First-principles data

1. chlorinated monoclinic HfO2(-111), with 9.2 Cl per nm², ligand transfer Cl* + Si(CH3)3(NMe2) → NMe2* + SiCl(CH3)3, which hands NMe2 to a top Hf atom (originally bonded to 4 O and 3 Cl), 1.31 nm² cell: HSE06-D3(BJ)//r2SCAN+rVV10 (remark: not checked against measurements; includes the strain of a crowded layer) adsorption energy before reaction (negative if bound) -0.62 eV, reaction energy (from the separated reactants to the separated products, in the surface's lowest form found) 0.82 eV
2. AlN(10-10) surface with every topmost Al capped by one NH2 and every topmost N by one H, C atom (bonded to 3 H and Al; C-Al 2.00 Å; one of 2 alike) of intact adsorbed AlMe3, at a coverage of 1.08/nm²: PBEsol ΔSCF on r2SCAN+rVV10 geometries (remark: its lab check passed, but had no case like this) core-level C 1s binding energy (from the vacuum level of the adsorbate-free surface, calibrated to one measured line) 287.27 eV